Calculated properties

## half-Heusler MgNiSb in F-43m, element: Sb
r²SCAN, calibrated results
¹²¹Sb isomer shift: 1.85 mm/s